Calculations on an ordered monolayer of the phosphonic acid C12H27O3P (R-PO(OH)2 → RPO3H* + ½ H2, R = dodecyl) on clean Cu(111) (Γ = 3.64 molecules nm⁻², 1/cell) with rev-vdW-DF2 (remark: not checked against measurements) yield an energy change per molecule on reaction of the gas with the uncoated surface (negative if energy is released) of -2.23 eV, a reaction energy per unit area relative to the uncoated surface and gas-phase molecules (negative = favorable) of -8.1 eV/nm² and a surface work function prior to functionalisation of 5.07 eV.
Calculations on an ordered monolayer of the phosphonic acid C10H6F17O3P (R-PO(OH)2 → RPO3* + H2, R = 1H,1H,2H,2H-perfluorodecyl) on clean Mo(110) (Γ = 2.38 molecules nm⁻², 1/cell) with BEEF-vdW on rev-vdW-DF2 geometries (remark: not checked against measurements) yield an energy change per molecule on reaction of the gas with the uncoated surface (negative if energy is released) of -3.66 eV and a surface work function prior to functionalisation of 4.80 eV.
Calculations on an ordered monolayer of the amine C6H7N (R-NH2 → RNH2*, R = phenyl) on bare α-Al2O3(0001) (2.56 molecules per nm², 1 per cell) with r2SCAN+rVV10 on rev-vdW-DF2 geometries (remark: not checked against measurements) yield an energy change per molecule on reaction of the gas with the uncoated surface (negative if energy is released) of -2.03 eV.
Calculations on an ordered monolayer of the sulfonic acid C6H6O3S (R-SO3H → RSO3* + H*, R = phenyl, H* on a surface anion) on bare monoclinic HfO2(-111) substrate (Γ = 2.29 molecules nm⁻², 1/cell) with rev-vdW-DF2 (remark: not checked against measurements) yield an energy change per molecule on reaction of the gas with the uncoated surface (negative if energy is released) of -3.48 eV and a reaction energy per unit area relative to the uncoated surface and gas-phase molecules (negative = favorable) of -8.0 eV/nm².
With BEEF-vdW on rev-vdW-DF2 geometries, we obtain for an ordered monolayer of the alcohol C4H10O (R-OH → RO* + ½ H2, R = butyl) on clean W(110) (Γ = 4.72 molecules nm⁻², 1/cell) (remark: not checked against measurements) an energy change per molecule on reaction of the gas with the uncoated surface (negative if energy is released) of -1.35 eV and a surface work function prior to functionalisation of 5.07 eV.
With r2SCAN+rVV10 on rev-vdW-DF2 geometries, we obtain for an ordered monolayer of the carboxylic acid C7H6O2 (R-COOH → RCOO* + ½ H2, R = phenyl) on clean Ru(0001) (Γ = 3.17 molecules nm⁻², 1/cell) (remark: not checked against measurements) an energy change per molecule on reaction of the gas with the uncoated surface (negative if energy is released) of -1.78 eV and a surface work function prior to functionalisation of 5.17 eV.
Calculations on an ordered monolayer of the carboxylic acid C11H5F17O2 (R-COOH → RCOO* + H*, R = 1H,1H,2H,2H-perfluorodecyl, H* on a surface anion) on bare monoclinic ZrO2(-111) (3.38 molecules per nm², 3 per cell) with r2SCAN+rVV10 on rev-vdW-DF2 geometries (remark: not checked against measurements) yield an energy change per molecule on reaction of the gas with the uncoated surface (negative if energy is released) of -3.18 eV.
With r2SCAN+rVV10 on rev-vdW-DF2 geometries, we obtain for an ordered monolayer of the phosphonic acid C2H7O3P (R-PO(OH)2 → RPO3H* + H*, R = ethyl, H* on a surface anion) on clean (111) facet of Cu2O (Γ = 3.23 molecules nm⁻², 1/cell) (remark: not checked against measurements; a non-stoichiometric surface may be more stable; includes a rearrangement of the surface) an energy change per molecule on reaction of the gas with the uncoated surface (negative if energy is released) of -2.46 eV.
With BEEF-vdW on rev-vdW-DF2 geometries, we obtain for an ordered monolayer of the sulfonic acid C4H10O3S (R-SO3H → RSO3* + H*, R = butyl, H* on a surface anion) on bare monoclinic WO3(001) substrate (Γ = 1.84 molecules nm⁻², 1/cell) (remark: not checked against measurements; protons moved, so the layer isn't quite the equation's product) an energy change per molecule on reaction of the gas with the uncoated surface (negative if energy is released) of -1.10 eV.
With r2SCAN+rVV10 on rev-vdW-DF2 geometries, we obtain for an ordered monolayer of the carboxylic acid C5H10O2 (R-COOH → RCOO* + ½ H2, R = butyl) on clean Co(0001) (Γ = 3.81 molecules nm⁻², 1/cell) (remark: not checked against measurements) an energy change per molecule on reaction of the gas with the uncoated surface (negative if energy is released) of -1.37 eV and a surface work function prior to functionalisation of 5.12 eV.